We ran HSE on pyrochlore Ca2Ru2O7 and found that its computed energy gap is 0.84 eV. When Ca2AgIrO6 (space group P1) is calculated with HSE, the computed energy gap is 1.39 eV. We ran HSE on HfNF (space group Pmmn) and found that its computed energy gap is 3.47 eV. When CsPbSn (space group P4/nmm) is calculated with HSE, the computed energy gap is 0.00 eV. We ran HSE on Y2Ag2Te3S (space group Cm) and found that its computed energy gap is 1.15 eV. We ran HSE on NiSb(PO4)2 (space group P21/m) and found that its computed energy gap is 1.05 eV. We ran HSE on Ba4EuPt3O12 (space group C2/m) and found that its computed energy gap is 0.00 eV. We ran r²SCAN+U on Ni3TiSn2(PO4)6 (space group R3) and found that its computed energy gap is 2.54 eV. When C12H12N4O7 (space group P21) is calculated with HSE, the computed energy gap is 3.04 eV. When La4YMg2 (space group R-3m) is calculated with r²SCAN, the computed energy gap is 0.00 eV. We ran HSE on C12H12CdO6 (space group C2221) and found that its computed energy gap is 3.30 eV. We ran HSE on Cs3Li2CeCl9 (space group P-3m1) and found that its computed energy gap is 2.27 eV.